Computed values

We ran r²SCAN on LaInCu2O4 [No. 10] (remark: doubtful: the cell and its end members may not have kept one structure) and found that its energy of mixing from LaCuO2 and InCuO2 in the R-3m structure is 68.85 meV/atom.